Simulation summary

## underdense amorphous InGaZnO4 of density 5.53 g/cm³, Ga atom (bonded to 4 O; 3.89 Å from the defect) at an O vacancy holding one H (charge -1; as H on metal; the missing O was bonded to 1 Ga and 3 Zn; nearest metals Zn at 2.0 Å, Ga at 2.2 Å, Zn at 2.5 Å, Zn at 2.5 Å and Zn at 2.7 Å)
LAK on r²SCAN geometries results
remark: such values missed their lab check; a learned potential made the glass; it may ionize in a larger cell; metals trap two of the electrons, and in HSE06 such forms are almost never as stable as charge +1
⁷¹Ga quadrupolar coupling constant C_Q: 12.3 MHz

## amorphous SiO2 with 4.1 OH per nm², reaction O-H* + MoO2Cl2 → O-MoO2Cl* + HCl at a full inhibitor layer of pyridine (bound by pyridine → pyridine*; 2.1 per nm²), less one molecule per cell,, 1.45 nm² cell
r²SCAN+rVV10 results
remark: one patch of a glass that a learned potential made; the slab has a lower form
interatomic distance between the reacting hydrogen and chlorine atoms at the transition state: 1.46 Å
interatomic distance between the reacting molybdenum and oxygen atoms at the transition state: 2.03 Å
interatomic distance between the reacting oxygen and hydrogen atoms at the transition state: 1.31 Å
interatomic distance between the reacting molybdenum and chlorine atoms at the transition state: 2.91 Å